Simulation summary

Q: What does r2SCAN give for Pd3SnO8 (space group P2_1/c) (temperature: 900, carriers: electrons, doping: 19)?
A: The rate at which polar phonons scatter electrons in the pure crystal at 900 K is 139.2 per ps, the electrons' deformation potential is 5.0 eV, the electronic permittivity, as AMSET was given it is 13.7, the static permittivity, as AMSET was given it is 18.4, the polar phonon's effective energy is 47 meV and the longitudinal modulus, as AMSET was given it is 324 GPa.